Calculated properties

r2SCAN shifted to the HSE06 gap run on GdCuO3 (gadolinium copper oxide) (space group Pnma) finished: calculated optical absorption onset relative to E_g = 0.17 eV, direct optical absorption onset E_onset at 10 μm⁻¹ = 1.91 eV, α_dir(589 nm) = 21 per μm, ideal solar conversion efficiency of a 0.5 micron thick PV cell without phonon-assisted absorption = 26.7 %
r2SCAN+rVV10 run on LiEuSb (lithium europium antimonide) (space group Pnma) finished: average atomic basin volume of lithium from Bader analysis = 3.9 Å3, average atomic basin volume of europium from Bader analysis = 22.8 Å3, average atomic basin volume of antimony from Bader analysis = 50.0 Å3
r2SCAN meta-GGA run on Mg2IrZn6 intermetallic (space group P42/mnm) finished: resistivity × MFP, worst axis = 14.8 ×10⁻¹⁶ Ω m²
r2SCAN+rVV10 shifted to the HSE06 gap run on C28H8F10S4 (space group P-1) finished: refractive index at 589 nm in a direction 26° from the b axis = 1.61, n(589 nm) at 28° from the a axis = 2.21, refractive index at 589 nm at 17° to the c axis = 5.12
r2SCAN meta-GGA run on PdPt8Al2 (space group C2/m) finished: volume per atom = 14.9 Å³ per atom
r2SCAN meta-GGA run on FeV2Se4 (space group C2/m) finished: Fe-3d N(E_F) per eV per Fe atom = 0.34, V-3d N(E_F) per eV per V atom = 0.32, Se-4p N(E_F) per eV per Se atom = 0.069
r2SCAN meta-GGA run on ScMg4Pt15 intermetallic (space group P4/mmm) finished: reflection dip wavelength λ_dip = 620 nm, reflectance at the local minimum of the reflection spectrum = 57 %
r2SCAN meta-GGA run on AgIn4Bi (space group C2/m) finished: density of states at the Fermi level with spin-orbit coupling = 0.37 per eV per atom
r2SCAN+rVV10 run on K3Y2PaTe6 (potassium yttrium protactinium telluride) (space group C2/m) finished: formation enthalpy = -1.48 eV atom⁻¹
r2SCAN+rVV10 run on Sr2Pd3Bi3 (space group Immm) finished: Pd 4d electron count per atom (filled states) = 9.5, palladium 4d band centre (filled states only, Fermi level at zero) = -2.80 eV, Bi 6s electron count per atom (filled states) = 1.7, bismuth 6s band centre (filled states only, Fermi level at zero) = -11.30 eV, Bi 6p electron count per atom (filled states) = 3.8, bismuth 6p band centre (filled states only, Fermi level at zero) = -2.88 eV
r2SCAN+U+rVV10 run on RbCaCrCl6 (rubidium calcium chromium chloride) (space group P-31c) finished: Rb 4p electron count per atom (filled states) = 6.0, mean energy of the filled rubidium 4p states measured from the valence band edge = -8.44 eV, Cr 3d electron count per atom (filled states) = 4.4, mean energy of the filled chromium 3d states measured from the valence band edge = -1.79 eV, Cl 3p electron count per atom (filled states) = 5.6, mean energy of the filled chlorine 3p states measured from the valence band edge = -1.41 eV
r2SCAN meta-GGA run on Sr2Rh5B2 (strontium rhodium boride) (space group R-3m) finished: average atomic basin volume of strontium from Bader analysis = 16.6 Å3, average atomic basin volume of rhodium from Bader analysis = 18.6 Å3, average atomic basin volume of boron from Bader analysis = 7.4 Å3
r2SCAN meta-GGA run on Sc3Hf4N8 (scandium hafnium nitride) (space group C2/m) finished: imaginary part of the interband dielectric function at 0.5 eV = 0.28, imaginary part of the interband dielectric function at 0.75 eV = 0.23, imaginary part of the interband dielectric function at 1 eV = 0.19, imaginary part of the interband dielectric function at 1.25 eV = 0.27, imaginary part of the interband dielectric function at 1.5 eV = 0.44, imaginary part of the interband dielectric function at 2 eV = 0.93
r2SCAN meta-GGA run on LaIrPdSn2 intermetallic (space group P21/m) finished: La-5d N(E_F) per eV per La atom = 0.74, La-4f N(E_F) per eV per La atom = 0.087, Ir-5d N(E_F) per eV per Ir atom = 0.49, Pd-4d N(E_F) per eV per Pd atom = 0.24, Sn-5s N(E_F) per eV per Sn atom = 0.045, Sn-5p N(E_F) per eV per Sn atom = 0.44
r2SCAN meta-GGA run on Y4SnSeS2 (space group P2/m) finished: nearest-neighbour bond length d(Y–S) = 2.81 Å, nearest-neighbour bond length d(Y–Se) = 2.94 Å, nearest-neighbour bond length d(Y–Sn) = 2.96 Å
r2SCAN meta-GGA run on Ti2Pd3Ag intermetallic (space group P4/mmm) finished: resistivity × MFP, worst axis = 13.9 ×10⁻¹⁶ Ω m²